DFT results

DFT-PBEsol gives Ti3W2Zn (P4/mmm) a volume per atom of 15.5 Å³ per atom.
r2SCAN+D3(BJ)-ATM predicts that SrYO (C2/m) has a volume per atom of 32.6 Å³ per atom.
DFT (r2SCAN) gives La8PdSn2 (C2/m) (remark: doubtful: it relaxed to a cell whose proportions differ from the given one's by over 8%) a lowest Γ-point phonon frequency excluding acoustic modes (imaginary reported as negative) of 25.16 1/cm.
DFT-PBEsol gives ScPtZn (P-62m) a volume per atom of 16.9 Å³ per atom.
DFT (r2SCAN) gives V substituting for Sc in AlB2-type ScB2 (P6/mmm) (1 in 8) a near-Fermi-level density of states (DOS, window half-width ≈ 0.4 eV) of 0.242 states/eV per atom.
hybrid DFT (HSE06) predicts that Cd4ZnS4Te (I-4m2) has a theoretical lowest direct bandgap of 1.403 eV.
hybrid DFT (HSE06) gives Se_O (site 2 of 3) in Ba2Sc2O5 (Pbam) (site fraction 1/20) an a-axis length of 5.989 Å, a cell length b of 11.78 Å, a c-axis lattice parameter of 4.165 Å, an average distance from the dopant site to its 2 nearest neighbors of 2.497 Å and a lattice volume change on a per-atom basis of 4.873 %.
hybrid DFT (HSE06) gives neutral Va_In (site 3 of 5) in In5NP2As2 (Cm) (vs. pure elements, 30 atoms/cell) (remark: doubtful: it includes the strain energy of another functional's geometry) an E_form of 3.23 eV.